Computed values

According to r2SCAN ΔSCF, an O atom (neighbours Ga at 1.84 Å (which has 4 O), Ga at 1.89 Å (5 O), Ga at 1.97 Å (5 O); H at 2.25 Å; 2.24 Å from the defect) at interstitial H (charge -1; as H on metal; nearest metals Ga at 1.5 Å, Ga at 2.4 Å, Ga at 3.1 Å, Ga at 3.2 Å and Ga at 3.3 Å) in a-Ga2O3 (remark: not checked against measurements; a learned potential made the glass; usually not the lowest form at this charge; without the cell's charged background, about 0.2 eV higher per unit of positive charge) has a core-level O 1s binding-energy shift (relative to its element's mean in the defect-free film) of -0.62 eV.
According to PBEsol ΔSCF on r2SCAN+rVV10 geometries, an O atom (bonded to H and C; donating an H bond to N) of intact adsorbed acetylacetone (enol) on pristine GaN(10-10) (coverage 1.01 per nm²) (remark: not checked against measurements; at best metastable, as a reacted form is lower) has a core-level O 1s binding-energy shift (relative to O bonded to H and C in gaseous Hacac) of -2.11 eV.
At the r2SCAN ΔSCF on r2SCAN+rVV10 geometries level, an O atom (in CH3O3S; bonded to S) of the adsorbed product of the step OH* + MeSO3H → O3SMe* + H2O on α-cristobalite SiO2(101) surface with 4.9 single silanol groups per nm² (coverage 0.61 per nm²) (remark: not checked against measurements; the product may have lower forms) shows a core-level O 1s binding-energy shift (relative to O bonded to S in gaseous MeSO3H) of -0.23 eV.
According to PBEsol ΔSCF on r2SCAN geometries, the V_{O}-Al_{Ge} associate in alpha-quartz GeO2 (space group P3_121) (charge +1, atom: O with 1 Al at 1.70 Å and 1 Ge at 1.71 Å, 1.7 Å from the defect) (remark: such values missed their lab check) has a core-level O 1s binding-energy shift (relative to the perfect crystal) of -0.39 eV.
According to r2SCAN ΔSCF on r2SCAN+rVV10 geometries, an O atom (bonded to C, and to 4 Mg of the surface) of intact adsorbed Mo(CO)6 on pristine MgO(100) (coverage 0.71 per nm²) (remark: not checked against measurements; a bond of the surface opens) has a core-level O 1s binding-energy shift (relative to O bonded to C in gaseous hexacarbonylmolybdenum) of -3.71 eV, an initial-state part of the O 1s shift (relative to O bonded to C in gaseous hexacarbonylmolybdenum) of -2.65 eV and a final-state (screening) part of the O 1s shift (relative to O bonded to C in gaseous hexacarbonylmolybdenum) of -1.06 eV.
According to HSE06 ΔSCF on r2SCAN+rVV10 geometries, a surface O atom (bonded to H and 2 La, and to Zr of the adsorbate; donating an H bond to O; 0.1 Å above the adsorbate-free surface's top heavy atom) beside the adsorbed product of the step O-H* + Zr(NEtMe)4 → O-Zr(NEtMe)3* + HNEtMe on hydroxylated hexagonal La2O3(0001) with a surface OH concentration of 10.0 × 10¹⁴ cm⁻² (coverage 0.83 per nm²) (remark: its lab check passed, but had no case like this; one of several forms of this termination; the surface is metastable, as it has a lower form; the substrate's O line converged slowly; the product may have lower forms; a little less sure, as it converged slowly) has a core-level O 1s binding-energy shift (relative to the substrate's own line) of 2.63 eV.
At the HSE06 ΔSCF level, an O atom (bonded to 1 H at 0.97 Å, 1 Zn at 2.01 Å and 1 In at 2.10 Å; bonded to the added H; 6.7 Å into the amorphous InGaZnO4 from the interface) at interstitial H (charge +1; 6.8 Å into the amorphous InGaZnO4 from the interface) in a stack of amorphous HfO2 on amorphous InGaZnO4 (remark: atoms' shifts narrowly missed their lab check; one small model of the interface) shows a core-level O 1s binding-energy shift (relative to the same atom without the defect) of 1.87 eV.
According to r2SCAN ΔSCF on r2SCAN+rVV10 geometries, an O atom (in C6H14O3V; bonded to V) of the adsorbed product of the step N-H* + VO(OiPr)3 → N-VO(OiPr)2* + iPrOH on β-Si3N4(0001) slab terminated by 6.0 NH2 and 6.0 NH per square nanometer of surface (coverage 0.67 per nm²) (remark: not checked against measurements; the product may have lower forms; less sure, as electrons probably drifted into a level that the hole pulls down) has a core-level O 1s binding-energy shift (relative to O bonded to V in gaseous VO(OiPr)3) of -1.65 eV and a final-state (screening) part of the O 1s shift (relative to O bonded to V in gaseous VO(OiPr)3) of -1.11 eV.
At the HSE06 ΔSCF on r2SCAN geometries level, an O atom (neighbours Ga at 1.88 Å (which has 5 O), Ga at 1.88 Å (5 O), Ga at 1.97 Å (5 O)) in non-crystalline In-Ga oxide of metal composition In:Ga = 1:5 (defect-free, quenched sample 4) (remark: not checked against measurements; a learned potential made the glass) shows a core-level O 1s binding-energy shift (relative to its element's mean in the defect-free film) of -0.24 eV.
At the LAK ΔSCF on r2SCAN geometries level, an O atom (neighbours Zn at 2.03 Å (which has 5 O), In at 2.08 Å (6 O), Zn at 2.08 Å (4 O), In at 2.10 Å (4 O); 3.17 Å from the defect) at an O vacancy holding one H (charge -1; as H on metal; the missing O was bonded to 1 In, 1 Ga and 1 Zn; nearest metals Ga at 1.5 Å, In at 1.9 Å, Zn at 2.4 Å, Ga at 3.4 Å and Ga at 3.6 Å) in amorphous In-Ga-Zn oxide (In:Ga:Zn = 2:1:1) (remark: not checked against measurements; a learned potential made the glass; it may ionize in a larger cell; metals trap two of the electrons, and in HSE06 such forms are almost never as stable as charge +1; without the cell's charged background, about 0.2 eV higher per unit of positive charge) shows a core-level O 1s binding-energy shift (relative to its element's mean in the defect-free film) of 0.15 eV.
According to PBEsol ΔSCF on HSE06 geometries, an O atom (bonded to 1 H at 1.01 Å, 1 Al at 1.84 Å and 1 Hf at 2.09 Å; bonded to the added H; 0.4 Å into the amorphous HfO2 from the interface) at interstitial H (charge +1; 0.6 Å into the amorphous HfO2 from the interface) in a stack of a-HfO2/a-Al2O3 stack (remark: atoms' shifts narrowly missed their lab check; one small model of the interface; includes a wider rearrangement of the stack) has a core-level O 1s binding-energy shift (relative to the mean line inside the amorphous HfO2 without the defect) of 1.95 eV, an initial-state part of the O 1s shift (relative to the mean line inside the amorphous HfO2 without the defect) of 1.03 eV and a final-state (screening) part of the O 1s shift (relative to the mean line inside the amorphous HfO2 without the defect) of 0.92 eV.
At the r2SCAN ΔSCF on HSE06 geometries level, an added O atom (bonded to 2 Si at 1.61 to 1.62 Å with an angle of 157°; 4.1 Å into the amorphous SiO2 from the interface) at interstitial O (charge -1; spin moment 1 μB; 4.1 Å into the amorphous SiO2 from the interface) in a stack of SiO2 on Si(001) under 1.5% biaxial compression (remark: atoms' shifts narrowly missed their lab check; one small model of the interface; the mean of any spin-split line; includes a wider rearrangement of the stack; atoms move off their sites; a lower structure may be missing; not converged with the cell's size) shows a core-level O 1s binding-energy shift (relative to the mean line inside the amorphous SiO2 without the defect) of -0.55 eV.
According to r2SCAN ΔSCF, an O atom (neighbours Zn at 1.87 Å (which has 3 O), Zn at 2.06 Å (4 O), In at 2.23 Å (5 O), In at 2.30 Å (5 O); 3.11 Å from the defect) at an O vacancy (charge +2; the missing O was bonded to 2 In and 2 Zn; nearest metals Zn at 2.3 Å, In at 2.3 Å, In at 2.4 Å, Zn at 2.9 Å and Zn at 3.2 Å) in amorphous 1:1:2 indium-gallium-zinc oxide (remark: not checked against measurements; a learned potential made the glass; includes a lasting rearrangement of the glass; without the cell's charged background, about 0.2 eV higher per unit of positive charge) has a core-level O 1s binding-energy shift (relative to its element's mean in the defect-free film) of 0.42 eV.
At the HSE06 ΔSCF on r2SCAN geometries level, Mg on Ti's site next to Nb on Ti's site in tetragonal SrTiO3 (space group I4/mcm) (charge -1, atom: O with 1 Nb at 1.90 Å, 1 Mg at 2.01 Å and 4 Sr at 2.64 to 2.94 Å, 1.9 Å from the defect) (remark: such values missed their lab check) shows a core-level O 1s binding-energy shift (relative to the same site in the perfect crystal) of 0.14 eV and a core-level O 1s binding-energy shift (relative to the mean over O's sites in the perfect crystal) of 0.13 eV.
At the HSE06 ΔSCF level, an O atom (bonded to 1 H at 0.97 Å and 3 Al at 1.91 to 1.99 Å; bonded to the added H; 4.6 Å into the amorphous Al2O3 from the interface) at an O vacancy with added H and F (charge +2; 1.5 Å into the amorphous Al2O3 from the interface) in a stack of a-Al2O3/a-In3GaZn2O8 stack (remark: atoms' shifts narrowly missed their lab check; one small model of the interface; includes a wider rearrangement of the stack) shows a core-level O 1s binding-energy shift (relative to the same atom without the defect) of 3.47 eV.
At the PBEsol ΔSCF on r2SCAN+rVV10 geometries level, an O atom (bonded to H and C) of intact adsorbed HCOOH on bixbyite In2O3 exposing an adsorbate-free (111) plane (coverage 0.56 per nm²) (remark: not checked against measurements; at best metastable, as a reacted form is lower; a bond of the surface opens) shows a core-level O 1s binding-energy shift (relative to O bonded to H and C in gaseous HCOOH) of -3.51 eV.
According to PBEsol ΔSCF on r2SCAN+rVV10 geometries, an O atom (bonded to H and C, and to Al of the surface; donating an H bond to O) of intact adsorbed MeOH on Al2O3(0001) (α phase, hydroxylated, terminal OH: 5.1 nm⁻², bridging OH: 5.1 nm⁻²) (coverage 0.73 per nm²) (remark: not checked against measurements; a bond of the surface opens) has a core-level O 1s binding-energy shift (relative to O bonded to H and C in gaseous MeOH) of 0.85 eV.
At the r2SCAN ΔSCF level, the V_{O}-V_{Hf} associate in zircon-type HfSiO4 (charge 0, atom: O with 1 O at 1.49 Å, 1 Si at 1.71 Å and 1 Hf at 2.37 Å, 2.3 Å from the defect) (remark: such values missed their lab check; less sure, as charge may have moved towards the hole) shows a core-level O 1s binding-energy shift (relative to the perfect crystal) of 2.17 eV and a final-state (screening) part of the O 1s shift (relative to the perfect crystal) of -0.28 eV.
According to r2SCAN ΔSCF on r2SCAN+rVV10 geometries, an O atom (in C4H12O4Ti; bonded to C and Ti; O-C 1.40 Å, O-Ti 1.81 Å; one of 2 alike) of reacted Ti(OMe)4 (turned into C4H12ClO4Ti (with Cl from the slab, on Si)) on Cl-covered Si(100)-p(2×1) with all dimers doubly occupied (one Cl per dimer Si) (coverage 0.85 per nm²) (remark: not checked against measurements; other products may be lower) has a core-level O 1s binding-energy shift (relative to O bonded to C and Ti in gaseous Ti(OMe)4) of -0.40 eV, an initial-state part of the O 1s shift (relative to O bonded to C and Ti in gaseous Ti(OMe)4) of 1.03 eV and a final-state (screening) part of the O 1s shift (relative to O bonded to C and Ti in gaseous Ti(OMe)4) of -1.43 eV.
At the r2SCAN ΔSCF on r2SCAN+rVV10 geometries level, an O atom (bonded to C, and to Al of the surface) of intact adsorbed acetic acid on (0001)-oriented AlN with three-quarters of a monolayer of fluorine atoms, referenced to the topmost aluminum layer (coverage 1.00 per nm²) (remark: not checked against measurements; the slab has an unscreened polarization field; a bond of the surface opens) shows a core-level O 1s binding-energy shift (relative to O bonded to C in gaseous AcOH) of 1.92 eV, an initial-state part of the O 1s shift (relative to O bonded to C in gaseous AcOH) of 3.46 eV and a final-state (screening) part of the O 1s shift (relative to O bonded to C in gaseous AcOH) of -1.54 eV.
According to r2SCAN ΔSCF, Lu on Hf's site next to interstitial Cu in monoclinic HfO2 (space group P21/c) (charge 0, atom: O with 1 Cu at 1.89 Å, 2 Hf at 2.06 to 2.16 Å and 1 Lu at 2.22 Å, 1.9 Å from the defect) (remark: such values missed their lab check) has a core-level O 1s binding-energy shift (relative to the same site in the perfect crystal) of 0.43 eV, a core-level O 1s binding-energy shift (relative to the mean over O's sites in the perfect crystal) of 0.19 eV, an initial-state part of the O 1s shift (relative to the same site in the perfect crystal) of 0.50 eV and a final-state (screening) part of the O 1s shift (relative to the same site in the perfect crystal) of -0.07 eV.
According to LAK ΔSCF on r2SCAN geometries, an O atom (of a hydroxyl; neighbours In at 2.17 Å (which has 5 O), Zn at 2.18 Å (5 O), In at 2.36 Å (5 O); H at 0.985 Å; 0.98 Å from the defect) at interstitial H (charge -1; as a hydroxyl; nearest metals Zn at 2.5 Å, Zn at 2.5 Å, In at 2.6 Å, In at 2.9 Å and In at 3.1 Å) in non-crystalline In-Zn oxide of metal composition In:Zn = 1:1 (remark: a learned potential made the glass; it may ionize in a larger cell; metals trap two of the electrons, and in HSE06 such forms are almost never as stable as charge +1; includes a lasting rearrangement of the glass; without the cell's charged background, about 0.2 eV higher per unit of positive charge) has a core-level O 1s binding-energy shift (relative to its element's mean in the defect-free film) of 1.69 eV.
According to r2SCAN ΔSCF on HSE06 geometries, an O atom (bonded to 4 Al at 1.82 to 1.99 Å; 4.8 Å from the defect's centre; 1.6 Å into the amorphous Al2O3 from the interface) at an O vacancy with added 2 F (charge 0; 1.8 Å into the amorphous Al2O3 from the interface) in a stack of a-Al2O3/a-SiO2 stack (remark: atoms' shifts narrowly missed their lab check; one small model of the interface; includes a wider rearrangement of the stack) has a core-level O 1s binding-energy shift (relative to the mean line inside the amorphous Al2O3 without the defect) of 0.34 eV.
At the HSE06 ΔSCF on r2SCAN geometries level, the Mg_{Al}-Hf_{Al} associate in rhombohedral perovskite LaAlO3 (charge 0, atom: O with 1 Mg at 1.95 Å, 1 Hf at 1.98 Å and 4 La at 2.40 to 3.11 Å, 1.9 Å from the defect) (remark: such values missed their lab check) shows a core-level O 1s binding-energy shift (relative to the perfect crystal) of -0.07 eV.